Simulation summary

Cs5Ag2Cl4 (#139) was studied in r2SCAN, where its least plasma energy over polarisations equals 0.02 eV, its share of sunlight that a flat surface absorbs equals 73 %, its plasmonic quality −ε1/ε2 at 633 nm equals 0.00, its reflectance at 633 nm equals 20 % and its transmittance of daylight through a film 10 nm thick equals 92 %.
FePdH (R3m) was studied in r2SCAN, where its net magnetic moment equals 1.1 μB/atom.
Within r2SCAN, Cu2ZnBr4 (#111) is found to have a formation energy of -0.6 eV/atom.
LiPtH2 (#166) was studied in PBEsol, where its phonon-limited resistivity at 300 K along the best direction equals 3.04 μΩ cm, its ratio of the highest to the lowest resistivity by direction equals 136.08 and its resistivity at 300 K of a square wire 8 nm wide equals 8.6 μΩ cm.